Simulation summary

According to r2SCAN, orthorhombic Cu2La2Ge3 in Cmcm has a cell volume per atom of 20 A^3/atom.

According to r2SCAN+rVV10, Hg2(S3)(SO4) in P-1 has a cell volume per atom of 18 A^3/atom.

According to r2SCAN, monoclinic YNaBr4 in P2/c has a cell volume per atom of 33 A^3/atom.

At the OFR2 level, trigonal Ti4ZnCuN3 in P3m1 shows a cell volume per atom of 11 A^3/atom.

According to r2SCAN, cubic ThBeO3 in Pm-3m has a cell volume per atom of 10 A^3/atom.

According to r2SCAN, monoclinic ULa2O6 in C2/m has a cell volume per atom of 14 A^3/atom.

At the r2SCAN level, rhombohedral Ba2Zr9C6Bi4 in R-3 shows a cell volume per atom of 21 A^3/atom.

At the r2SCAN level, tetragonal PbPd6Mn3 in P4/mmm shows a cell volume per atom of 16 A^3/atom.

According to r2SCAN, orthorhombic UInCuS3 in Cmcm has a cell volume per atom of 24 A^3/atom.

According to r2SCAN+U, orthorhombic Cu2BaO4 in Imma has a cell volume per atom of 16 A^3/atom.

According to r2SCAN, monoclinic K4Ga2O7 in C2 has a cell volume per atom of 16 A^3/atom.

At the r2SCAN level, TaReIr2 in Pmm2 shows a cell volume per atom of 15 A^3/atom.